At the PBE level, NaLiCu2Te2 (P-3m1) shows a directionally averaged hole effective mass (harmonic mean) of 0.235 m₀. At the LDA level, MgZnO$_2$ (magnesium zinc oxide) (P3m1) (under biaxial strain of -1.5% in the (0001) plane) shows a directionally averaged hole effective mass (harmonic mean) of 0.985 m₀, an elastic strain energy of 3.713 meV atom⁻¹ and an average in-plane stress (tensile positive) of -3.364 GPa.